Computed values

- zinc and tungsten co-doped Hf0.5Zr0.5O2, monoclinic P21/c polymorph, 6.25% and 6.25% of cation sites respectively, unstressed, disorder represented by a single Hf14Zr14Zn2W2O64 quasirandom cell: HSE06 (remark: not checked against measurements) mean high-frequency relative permittivity 4.48
- HfO2 in the tetragonal P42/nmc phase with 6.25% magnesium and 6.25% molybdenum substitution on the cation sublattice, unstressed, disorder represented by a single Hf28Mg2Mo2O64 quasirandom cell: r2SCAN+rVV10 (remark: not checked against measurements; the tetragonal cell is distorted, and is tetragonal only on average) mean high-frequency relative permittivity 4.84
- yttrium and tungsten co-doped HfO2, monoclinic P21/c polymorph, 6.25% and 3.12% of cation sites respectively, unstressed, disorder represented by a single Hf29Y2WO64 quasirandom cell: r2SCAN (remark: not checked against measurements) mean high-frequency relative permittivity 4.59
- monoclinic (P21/c) HfO2 with Y on 3.12% of the cation sites and V on 3.12% of the cation sites, stress-free, one quasi-random Hf30YVO64 cell: r2SCAN (remark: not checked against measurements) mean high-frequency relative permittivity 4.66
- lanthanum and molybdenum co-doped ZrO2, monoclinic P21/c polymorph, 12.5% and 6.25% of cation sites respectively, unstressed, disorder represented by a single Zr26La4Mo2O64 quasirandom cell: LDA (remark: not checked against measurements; the monoclinic phase is strongly distorted) mean high-frequency relative permittivity 5.47
- polar orthorhombic (Pca21) HfO2 with Y on 3.12% of the cation sites and H on 1.56% of the anion sites, unstressed, disorder represented by a single Hf31YO63H quasirandom cell: r2SCAN+rVV10 (remark: not checked against measurements) mean high-frequency relative permittivity 4.72
- tetragonal (P42/nmc) Hf0.5Zr0.5O2 with Ta on 12.5% of the cation sites and N on 6.25% of the anion sites, stress-free, one quasi-random Hf14Zr14Ta4O60N4 cell: PBEsol (remark: not checked against measurements; the tetragonal cell is distorted, and is tetragonal only on average) mean high-frequency relative permittivity 5.69
- C-doped m-ZrO2 (P21/c), 1.56% of anion sites substituted, with 1.56% compensating O vacancies, no external stress, supercell composition Zr32CO62: r2SCAN (remark: not checked against measurements) mean high-frequency relative permittivity 4.97